Q: What does DFT-PBEsol give for CsHSe (No. 40)?
A: The theoretical smallest direct gap is 2.617 eV.